{"compound": "the reaction CHCCCC* → CHCCC* + C* on Al/Ru-terminated RuAl(110)", "method": "optB88-vdW//rev-vdW-DF2", "remark": "the same calculation in rev-vdW-DF2 missed its lab check", "activation energy from the adsorbed reactant [eV]": 1.05}